Simulation summary

Crystal; System; Method; Remark; Result
amorphous oxide of Ga and Zn in the atomic ratio 5:1; O atom (neighbours Ga at 1.82 Å (which has 4 O), Ga at 1.87 Å (4 O), Ga at 2.06 Å (5 O)), no defects, quench #3, broadening = 1 eV, energy calibrated to expt. ZnO peak; r2SCAN with a full core hole; "not checked against measurements; a learned potential made the glass"; "O K-edge XAS peak cross-section (1st of 2 peaks) 1.16 Mb; oxygen K-edge photoabsorption cross section at peak 2 of 2 1.05 Mb"
non-crystalline In–Ga–Zn oxide with [In]:[Ga]:[Zn] = 3:2:1; "O atom (of a hydroxyl; neighbours Ga at 1.86 Å (which has 4 O), In at 2.19 Å (6 O); H at 0.995 Å; 1.0 Å from the defect) at interstitial H (charge +1; as a hydroxyl; nearest metals Ga at 2.5 Å, In at 2.7 Å, Zn at 2.8 Å, Ga at 3.1 Å and In at 3.1 Å), 1 eV broadening applied, energy calibrant: measured ZnO peak"; r2SCAN with a full core hole; "not checked against measurements; a learned potential made the glass; includes a lasting rearrangement of the glass"; "O K-edge XAS peak cross-section (1st of 3 peaks) 0.93 Mb; oxygen K-edge photoabsorption cross section at peak 2 of 3 1.45 Mb; O K-edge XANES peak cross-section (peak 3 of 3) 0.77 Mb"